Calculated properties

crystal & symmetry & case & theory & remark & result \\
\hline
anti-NiAs-type niobium(III) nitride(10-10) & - & 10.2 Å thick & PBEsol & - & surface formation energy 2.6 J/m² \\
ordered Hf0.5Ti0.5C & R-3m, no. 166 & Nb replacing Ti, 1-in-7 replacement & PBEsol & doubtful: it includes the strain energy of another functional's geometry & substitutional energy 0.1 eV \\
HfZrN & Pmn21 & - & PBEsol & - & formation energy per atom -1.4 eV atom⁻¹ \\
ordered K0.5Li0.5TaO3 & C2, no. 5 & - & PBEsol & - & ⟨ε_∞⟩ 3.751; zero-frequency electronic refractive index (directional average) 1.937 \\
cubic zinc monosulfide & - & In replacing Zn, 1-in-16 replacement & r²SCAN & - & total magnetic moment per cell 0.925 μB; largest single-site spin moment (m_max) 0.249 μB \\
SnCdLi2Ge2 & R3m, no. 160 & neutral Cd monovacancy, calculated in a cell of 24 atoms & PBEsol & - & mean outward displacement of first-shell atoms from the defect site -0.049 Å; maximum host-atom displacement Δr_max 0.286 Å \\
NbTiSr2O6 & Fm-3m, no. 225 & - & SevenNet-0 (machine-learned potential) & - & K_0 161 GPa \\
Si7C & P-43m, no. 215 & Ge replacing Si (next to 1 C), 1-in-28 replacement & PBE+D3 & - & DOS near E_F (about ±0.4 eV) 0.087 states/eV per atom \\
TaSiC2 & P-4m2 & - & PET-OMat-S (machine-learned potential) & - & atomic volume 12 A^3/atom \\
CuPt-ordered Ga2AsSb & R3m & neutral Sb interstitial, 28-atom cell & PBE & - & DOS near E_F (about ±0.4 eV) 0.126 states/eV per atom \\
SnGeSi8C10 & C222 & - & PBE & - & alloy formation enthalpy from the I-4m2 parent compounds SnSi4C5 and GeSi4C5 4.243 meV per atom \\
lutetium(III) fluoride & P-3m1, no. 164 & - & PET-OMat-S (machine-learned potential) & - & atomic volume 14 A^3/atom \\
cubic perovskite caesium lead fluoride & - & - & PET-MAD-S 1.6 (machine-learned potential) & - & K_0 43 GPa \\
MoW2N3 & Cm, no. 8 & - & PET-MAD-S 1.6 (machine-learned potential) & - & atomic volume 10 A^3/atom \\
WNbB4 & P-6m2, no. 187 & neutral Nb monovacancy, 48-atom simulation cell, with respect to the elemental phases & PBEsol & doubtful: it includes the strain energy of another functional's geometry & formation energy E_f 5.2 eV \\
PdCo(11-20) & P-6m2, no. 187 & 6.6 Å thick & PBE & - & DOS near E_F (about ±0.2 eV) 1.292 states/eV per atom; DOS spin polarization near E_F -74.06 %; largest single-site spin moment (m_max) 2.011 μB \\